reaction of [SbF2(OH)(H2O)2] with HF in water to give [SbF3(H2O)2] and H2O | ωB97M-V/SMD//B3LYP-D4 with 12 explicit outer waters plus a DLPNO-CCSD(T) correction found without them (remark: not checked against measurements, and ωB97M-V/SMD's mean absolute error on binding constants is 1.8 log units; a structure keeps a stray imaginary mode) | log K_eq at 25 °C: 2.9
reaction of [WO2F2(H2O)2] with HF in water to give [WOF3(OH)(H2O)] and H2O | ωB97M-V/C-PCM//B3LYP-D4 with no outer waters (remark: not checked against measurements, and ωB97M-V/SMD's mean absolute error on binding constants is 8.1 log units) | log K_eq at 25 °C: 3.9
reaction of [Ti(C2H3O2)(OH)3(H2O)] with C2H4O2 in water to give [TiO(C2H3O2)2(H2O)2] and H2O, ligand, in any protonation state: acetate | LC-ωPBE-D3(BJ)/SMD//B3LYP-D4 with no outer waters (remark: not checked against measurements, and ωB97M-V/SMD's mean absolute error on binding constants is 8.1 log units) | log K_eq at 25 °C: 2.2
reaction [WO2F4]²⁻ + HF ⇌ [WOF5(OH)]²⁻ in aqueous solution | ωB97M-V/C-PCM//B3LYP-D4 with no outer waters (remark: not checked against measurements, and ωB97M-V/SMD's mean absolute error on binding constants is 8.1 log units) | log K_eq at 25 °C: -6.0
reaction of [NbOF(OH)2(H2O)2] with HF in water to give [NbOF2(OH)(H2O)2] and H2O | ωB97M-V/SMD//B3LYP-D4 with 12 explicit outer waters (remark: not checked against measurements, and ωB97M-V/SMD's mean absolute error on binding constants is 1.8 log units) | log K_eq at 25 °C: 4.7 | standard Gibbs energy of reaction (Δ_rG°) at 25 °C: -27.1 kJ/mol
reaction [Hf(OH)4(H2O)2] + H2PO2⁻ + H⁺ ⇌ [Hf(H2PO2)(OH)3(H2O)2] + H2O in aqueous solution, ligand, in any protonation state: hypophosphite | PBE0-D3(BJ)/SMD//B3LYP-D4 with 12 explicit outer waters (remark: not checked against measurements, and ωB97M-V/SMD's mean absolute error on binding constants is 1.8 log units) | log K_eq at 25 °C: 7.0
aqueous equilibrium [WO4]²⁻ + C2H4O2 + H2O ⇌ [WO2(C2H3O2)(OH)3]²⁻, ligand, in any protonation state: acetate | PBE0-D3(BJ)/SMD//B3LYP-D4 with 12 explicit outer waters (remark: not checked against measurements, and ωB97M-V/SMD's mean absolute error on binding constants is 1.8 log units) | log K_eq at 25 °C: -6.1
the aqueous equilibrium [MoO4]²⁻ + H3PO4 ⇌ [MoO2(PO4)(OH)(H2O)]²⁻, ligand, in any protonation state: phosphate | LC-ωPBE-D3(BJ)/SMD//B3LYP-D4 with no outer waters (remark: not checked against measurements, and ωB97M-V/SMD's mean absolute error on binding constants is 8.1 log units) | log K_eq at 25 °C: 7.0
reaction of [NbO(OH)3(H2O)2] with H3PO4 in water to give [NbO(H2PO4)(OH)2(H2O)2] and H2O, ligand, in any protonation state: phosphate | ωB97M-V/SMD//B3LYP-D4 with 12 explicit outer waters (remark: not checked against measurements, and ωB97M-V/SMD's mean absolute error on binding constants is 1.8 log units) | log K_eq at 25 °C: 4.8 | standard Gibbs energy of reaction (Δ_rG°) at 25 °C: -27.2 kJ/mol
reaction of [Sn(OH)4(H2O)2] with NH3 in water to give [Sn(NH3)(OH)4(H2O)] and H2O | r2SCAN-D4/SMD//B3LYP-D4 with no outer waters (remark: not checked against measurements, and ωB97M-V/SMD's mean absolute error on binding constants is 8.1 log units) | log K_eq at 25 °C: 5.6
aqueous equilibrium [TiCl(OH)(H2O)4]²⁺ + Cl⁻ + H⁺ ⇌ [TiCl2(H2O)4]²⁺ + H2O | ωB97M-V/SMD//B3LYP-D4 with no outer waters and a literature proton hydration energy (remark: not checked against measurements, and ωB97M-V/SMD's mean absolute error on binding constants is 8.1 log units) | log K_eq at 25 °C: -7.3 | standard Gibbs energy of reaction (Δ_rG°) at 25 °C: 41.4 kJ/mol
Ge(OH)4 + H3PO4 = Ge(H2PO4)(OH)3(H2O) (aqueous), ligand, in any protonation state: phosphate | ωB97M-V/SMD//B3LYP-D4 with 12 explicit outer waters plus a DLPNO-CCSD(T) correction found without them (remark: not checked against measurements, and ωB97M-V/SMD's mean absolute error on binding constants is 1.8 log units) | log K_eq at 25 °C: -1.5